First-principles data

1. Si (Fd-3m), ordered alloy with Ge on 1 of 16 Si sites, neutral Si15Ge cell of symmetry F-43m, in shear on (111) along [11-2], other stresses relaxed: r2SCAN meta-GGA strain energy (at 1.4% shear strain) 0.7 meV/atom, strain energy (at 3.5% shear strain) 4.5 meV/atom, strain energy (at 7% shear strain) 17.6 meV/atom, strain energy (at 10.5% shear strain) 38.2 meV/atom, strain energy (at 14% shear strain) 64.9 meV/atom, strain energy (at 17.5% shear strain) 96.7 meV/atom
2. Ge (Fd-3m), in uniaxial strain normal to (100), lateral lattice held: r2SCAN meta-GGA strain energy (at 36% tensile strain) 687.7 meV/atom, strain energy (at 39% tensile strain) 764.5 meV/atom